DFT results

VSn2TaTe7Se (No. 6) | vdW-DF2 | computed electronic band gap: 0.00 eV
TiNiZn5 (No. 123), biaxial ε∥ = +1.6%, (001) plane | r²SCAN | computed electronic band gap: 0.00 eV
MoIrSi (No. 62) | GGA-PBEsol | Debye temperature from elastic wave velocities: 419.0 K
Pb2CdZnSe4 (Pm), at 0.5 GPa | HSE | computed lowest direct bandgap: 2.374 eV